{"compound": "Si hopping along Si⁰-Si³⁺-O at a Si(001)/SiO2 interface, model A (entry 14: Si-Si 2.34 Å, Si-O-Si 138°)", "method": "r2SCAN (CP2K, on a learned potential's structure, mesh: 2)", "E_form vs. the atom in crystalline Si [eV]": 4.06}
{"compound": "Si(111)/SiO₂ interface (model A, -0.1% strain) with As hopping along the O–Si⁴⁺–O segment around site 14 (Si–O–Si bond angles: 139°, 118°)", "method": "r2SCAN (CP2K, on a learned potential's structure, spin orbit: False)", "E_form vs. the atom in crystalline Si [eV]": 5.93}
{"compound": "Si(III)–NH–Si(III) migration path of As at the Si(110)–SiO₂ boundary (structure G, bridging O replaced by NH, across site 4, Si–O–Si = 125°)", "method": "HSE06 (VASP, on a learned potential's structure, mesh: 2, spin orbit: False)", "E_form vs. the atom in crystalline Si [eV]": 5.22}
{"compound": "N hopping along C(for Si⁴⁺)-O-Si⁴⁺ in amorphous SiO2, model A (across 12: Si-O-Si 129°)", "method": "HSE06 (VASP, on a learned potential's structure)", "E_form vs. the atom in crystalline Si [eV]": 0.7}
{"compound": "Se migrating along Ge-Si¹⁺-O (Ge substituting for Si⁰) at the Si(110)/SiO₂ interface (model C, entry 45, Si-Si bond length 2.39 Å, Si-O-Si bond angle 141°)", "method": "HSE06", "E_form vs. the atom in crystalline Si [eV]": 0.1}
{"compound": "P hopping along Si²⁺-O-Si²⁺ at a Si(001)/SiO2 interface, model B (across 8: Si-O-Si 138°)", "method": "HSE06", "E_form vs. the atom in crystalline Si [eV]": 2.35}
{"compound": "O migration along the Si⁰–Si²⁺–O path at the Si(001)/SiO₂ interface (model B, entry 20, Si–Si distance 2.36 Å, Si–O–Si angle 142°)", "method": "PET-MAD (a learned potential)", "E_form vs. the atom in crystalline Si [eV]": -1.21}
{"compound": "Sb atom diffusing along Si(0)–Si(II)–O at the model B (001) Si–SiO₂ interface (entry 30, 2.37 Å Si–Si bond, 143° Si–O–Si angle)", "method": "HSE06", "E_form vs. the atom in crystalline Si [eV]": 2.66}
{"compound": "S hopping along Si⁰-Si²⁺-Ge(for O) at a Si(001)/SiO2 interface, model B (entry 45: Si-Si 2.33 Å, Si-O-Si 149°) at +1.0% strain", "method": "r2SCAN (VASP, on a learned potential's structure, mesh: 2, spin orbit: False)", "E_form vs. the atom in crystalline Si [eV]": -0.79}
{"compound": "interfacial S hop in Si(110)/SiO₂ (model C, path Si¹⁺-O-Si⁴⁺, across #10, Si-O-Si = 135°)", "method": "HSE06 (CP2K, on relaxed structures)", "E_form vs. the atom in crystalline Si [eV]": 0.87}
{"compound": "B hopping along Si⁰-Si²⁺-O at a thick rough Si(001)/SiO2 interface, model C (entry 34: Si-Si 2.36 Å, Si-O-Si 138°)", "method": "HSE06", "E_form vs. the atom in crystalline Si [eV]": 2.68, "energy difference for the hop (final minus initial) [eV]": -1.41, "migration barrier Em [eV]": 1.47}
{"compound": "H hop via Si2+–O–Si3+ (Si(110)/SiO₂ interface, model D, crossing 12, θ(Si–O–Si) = 134°)", "method": "HSE06", "E_form vs. the atom in crystalline Si [eV]": -0.46}
{"compound": "Si⁰ → Si³⁺ → O diffusion pathway of C at the model G Si(110)/SiO₂ interface (entry 17, Si–Si = 2.33 Å, Si–O–Si = 136°)", "method": "HSE06 (VASP, on relaxed structures, arrangements: 3)", "E_form vs. the atom in crystalline Si [eV]": 0.66}
{"compound": "Ar hopping along Si⁰-Si³⁺-O at a thick Si(001)/SiO2 interface, model F (entry 7: Si-Si 2.35 Å, Si-O-Si 131°)", "method": "HSE06", "E_form vs. the atom in crystalline Si [eV]": -5.88, "energy difference for the hop (final minus initial) [eV]": -0.580, "migration barrier Em [eV]": 0.0500}
{"compound": "F hopping along Si⁰-Si³⁺-O at a thick Si(001)/SiO2 interface, model H (entry 22: Si-Si 2.42 Å, Si-O-Si 142°)", "method": "HSE06 (VASP, on a learned potential's structure, mesh: 2)", "E_form vs. the atom in crystalline Si [eV]": -1.39}
{"compound": "Ge hopping along Si⁰-Si²⁺-O at a Si(001)/SiO2 interface, model A (entry 38: Si-Si 2.34 Å, Si-O-Si 143°)", "method": "HSE06 (VASP, on a learned potential's structure, mesh: 2, spin orbit: False)", "E_form vs. the atom in crystalline Si [eV]": 5.20}